Simulation summary

With r2SCAN+rVV10, we obtain for tetragonal Ge₂Pd₂Sr (space group No. 139) (remark: doubtful: it includes the strain energy of another functional's geometry) a heat of formation of -0.74 eV atom⁻¹.